DFT results

Within MACE-MPA-0+D3(BJ) (machine-learned potential), Sb4Se3Te3 (Pm) is found to have a formation enthalpy of -0.2 eV/atom.
In_Ge (site 7 of 8) in SnGe4Si (P3m1) (site fraction 1/24) was studied in SevenNet-0+D3(BJ) (machine-learned potential), where its substitutional energy equals 0.4 eV.